Computed values

an extra Au atom in amorphous Si3N4, charge +1, mean over cells' lowest sites by r2SCAN (remark: a learned potential made the glass; the guest binds to a flaw of the glass in some cells) => Bader effective charge of Au, positive for electron loss 0.29 e, net spin magnetization 0.0 μ_B
ZrC (Fm-3m), Au migration by the vacancy mechanism, on Zr's site, paired with a vacancy of Zr by r2SCAN => q_Bader(Au) at the transition state 0.03 e, Au magnetic moment at the saddle point 0.01 μ_B, relaxation volume at the saddle point 8.1 Å^3, nearest gold-carbon distance at the transition state 2.01 Å
PtAl2 (Fm-3m), Au on Pt's site by r2SCAN => QTAIM atomic charge q(Au) -3.38 e, local magnetic moment on Au 0 μ_B, relaxation volume 3.2 Å^3, minimum Au-Al distance 2.62 Å
niobium monocarbide (Fm-3m), Au diffusion via vacancies, occupying the Nb lattice site, associated with a missing Nb atom by r2SCAN => q_Bader(Au) at the transition state -0.47 e, Au magnetic moment at the saddle point 0 μ_B, relaxation volume at the saddle point 6.8 Å^3, nearest gold-carbon distance at the transition state 2.17 Å, nearest gold-niobium distance at the transition state 2.71 Å
iridium (Fm-3m), cleavage fracture on a (111) plane decorated with Au_Ir substitutional defects, 1 Au per 4 primitive in-plane unit cells (planar density 3.91 × 10¹⁴ cm⁻²), electrically neutral cell, cleaved between layers initially 2.22 Å apart, Au on the relaxed fracture surface by r2SCAN => QTAIM atomic charge q(Au) -0.11 e, minimum Au-Ir distance 2.744 Å, signed perpendicular distance Δz of Au above the outermost atom of the host 0.38 Å
niobium disilicide (P6222), Au in an interstitial position (Au(i)) by r2SCAN => QTAIM atomic charge q(Au) -2.46 e, local magnetic moment on Au 0 μ_B, relaxation volume 27.4 Å^3, minimum Au-Si distance 2.27 Å, minimum Au-Nb distance 2.75 Å
an extra Au atom in amorphous Ni55W45, relaxed from the largest voids, mean over sites by r2SCAN (remark: a learned potential made the glass) => Au Bader charge at the local minimum -0.86 e, Au Bader volume at the local minimum 18.0 Å^3, magnetic moment of Au at rest 0 μ_B, shortest Au–X distance (X = any atom), relaxed geometry 2.54 Å